When a neutral Sb interstitial in paraelectric SbSI [Pnma] (24-atom cell, from the pure elements) is calculated with vdW-DF3-opt1 (remark: doubtful: it includes the strain energy of another functional's geometry), the energy of formation is 2.5 eV. We ran optB88-vdW on a neutral sulfur vacancy (V_{S}) (site 6 of 6) in Cd7HgS6Te2 [P3m1] (supercell size: 48 atoms) and found that its calculated energy gap between occupied and unoccupied states is 0.000 eV. When a neutral Ag-on-Sn antisite in Ag7Sn [Fm-3m] (32-atom cell, Ag-rich) is calculated with HSE06 (remark: doubtful: it includes the strain energy of another functional's geometry), the energy of formation is 0.0 eV. When Mg5Zn [Pmmm] is calculated with PBEsol, the unit cell dimension a is 3.116 Å, the lattice constant b is 3.137 Å and the c-axis lattice parameter is 12.80 Å. We ran PBEsol on tantalum on the hafnium site (Ta_{Hf}) in hafnium diantimonide (HfSb2) [I4/mcm] (1/8 substitution) and found that its ΔE_sub is 1.1 eV. We ran MACE-MPA-0 (machine-learned potential) on Ag3Al4 [R-3m] and found that its atomic volume is 17 Å³/atom. When a (1 1 0)-oriented surface of MgPtAs [F-43m] (10.7 Å slab) is calculated with PBEsol, the WF is 4.3 eV. When the (100) surface of Y2Sc2Ge2N [I4/mmm] (8.5 Å film) is calculated with r2SCAN, the electronic density of states near the Fermi level (within about 0.2 eV) is 0.504 states/eV per atom. When TiSn2PtS8 [P2/m] is calculated with rev-vdW-DF2, the electronic density of states near the Fermi level (within about 0.4 eV) is 0.212 states/eV per atom. We ran PBEsol on a (11-20) film of HfTe (about 7 Å thick) and found that its ionization energy is 3.8 eV. We ran PBEsol on a thin (101)-oriented layer of Fe8N (thickness ≈ 8 Å, Co substituted for the outermost Fe) and found that its WF is 5.1 eV. When a (10-11)-oriented surface of FeRh4Si2 [R-3m] (6.9 Å slab) is calculated with r2SCAN, the net magnetic moment μ is 0.7 Bohr magnetons per atom.